Computed values

compound & theory & remark & dNN(C–W), q = -2 [Å] & Bader net charge on carbon in charge state -2 [e] \\
\hline
Nb on W's site beside C on Se's site in free-standing monolayer 2H-WSe2 & DFT-HSE06 & such sites, shapes and spins missed their lab check & 2.02 & -1.17 \\